First-principles data

Li3In2 (R-3m) was studied in r2SCAN, where its interband ε2 at 3 eV equals 20 and its interband ε2 at 5 eV equals 2.9.
Within r2SCAN, NpSi (Cmcm) is found to have an interband ε2 at 0.5 eV of 54, an interband ε2 at 0.75 eV of 38, an interband ε2 at 1 eV of 29, an interband ε2 at 1.25 eV of 25, an interband ε2 at 1.5 eV of 21 and an interband ε2 at 2 eV of 16.
TiTbGe (I4/mmm) was studied in r2SCAN, where its interband ε2 at 3 eV equals 11 and its interband ε2 at 5 eV equals 8.7.
Within r2SCAN, MnCrB4 (Immm) is found to have an interband ε2 at 0.5 eV of 57, an interband ε2 at 0.75 eV of 30, an interband ε2 at 1 eV of 24, an interband ε2 at 1.25 eV of 22, an interband ε2 at 1.5 eV of 22 and an interband ε2 at 2 eV of 17.
Within r2SCAN, Pd2Y2Ca (P4/mbm) is found to have an interband ε2 at 0.5 eV of 86, an interband ε2 at 0.75 eV of 52, an interband ε2 at 1 eV of 37, an interband ε2 at 1.25 eV of 25, an interband ε2 at 1.5 eV of 19 and an interband ε2 at 2 eV of 12.
Ru5MgY2Si2 (P4/mbm) was studied in r2SCAN, where its interband ε2 at 3 eV equals 14 and its interband ε2 at 5 eV equals 9.8.
Sn2AlInBa3 (Imm2) was studied in r2SCAN, where its interband ε2 at 0.5 eV equals 4.0, its interband ε2 at 0.75 eV equals 8.7, its interband ε2 at 1 eV equals 10, its interband ε2 at 1.25 eV equals 12, its interband ε2 at 1.5 eV equals 12 and its interband ε2 at 2 eV equals 15.
Within r2SCAN, YZn2In2 (I4/mmm) is found to have an interband ε2 at 3 eV of 21 and an interband ε2 at 5 eV of 5.4.